Simulation summary

Ru(0001) surface with a 1/4 ML p(2×2) oxygen adlayer in hcp hollow sites, surface Ru atom (bonded to 9 Ru, and to C of the adsorbate; 1.2 Å below the adsorbate-free surface's top heavy atom) beside intact adsorbed thiophene, adsorption density 0.99 nm⁻² by PBEsol ΔSCF on r2SCAN+rVV10 geometries (remark: its lab check passed, but had no case like this; partly dissociated, with a bond stretched by over 18%; a bond of the surface opens) -> binding energy of the Ru 3d5/2 photoemission line (zero at the Fermi level, calibrated using one measured line) 279.62 eV, ΔBE(Ru 3d5/2) vs. the substrate peak -0.37 eV
bare RuAl(110), surface Ru atom (bonded to 6 Al and 4 Ru, and to F of the adsorbate; level with the adsorbate-free surface's top heavy atom; one of 2 alike) beside reacted SF6 (split into F3S (on Ru), 2 × F (on Al and Ru) and F (on Al)), coverage 1.00 per nm² by r2SCAN ΔSCF on r2SCAN+rVV10 geometries (remark: its lab check passed, but had no case like this; its calibration, in a metal, may not carry over; other products may be lower) -> binding energy of the Ru 3d5/2 photoemission line (zero at the Fermi level, calibrated using one measured line) 278.57 eV